Computed values

DFT-r2SCAN run on hexagonal NiV3Zr2 (space group P6_3/mmc) finished: states at the Fermi level = 0.78 per eV per atom